First-principles data

PbSbSeSF [C2/m] by r2SCAN+rVV10 => volume 23.9 Å³/atom
Mo3NaS2Se3Tc3Te3 [R3, #146] by r2SCAN+rVV10 => density 6.56 g/cm3, energy relative to competing phases -15 meV atom⁻¹, E_coh 4.72 eV atom⁻¹